DFT results

Formula  Case  Functional  net atomic charge of zirconium in the Hirshfeld scheme [e]  Lowest net charge (Hirshfeld) on an individual methoxido ligand [e]  max. Hirshfeld charge per OMe ligand [e]  Hirshfeld charge on the aqua ligand [e]  Hirshfeld ρs(Zr)  Minimum Hirshfeld α − β electron population of a single OMe ligand
gaseous Zr(OMe)4(OH2)⁺  doublet, cation of: aquatetramethoxozirconium  ωB97X-D3(BJ)  0.84  -0.15  0.29  0.31  0.00  0.00